First-principles data

1. amorphous InGaZnO₄, O atom (neighbours Ga at 1.89 Å (which has 4 O), Ga at 2.08 Å (5 O), In at 2.27 Å (6 O), In at 2.31 Å (4 O); 2.75 Å from the defect) at an O vacancy holding one H (charge 0; as H on metal; the missing O was bonded to 1 In, 1 Ga and 1 Zn; nearest metals Ga at 1.8 Å, Zn at 2.1 Å, In at 2.5 Å, Zn at 2.7 Å and Zn at 3.2 Å): LAK on r2SCAN geometries (remark: a learned potential made the glass; it may ionize in a larger cell; this form is never the stable one in HSE06) net s spin on the atom (in its PAW sphere) 0.009 electrons, net p spin on the atom (in its PAW sphere) 0.050 electrons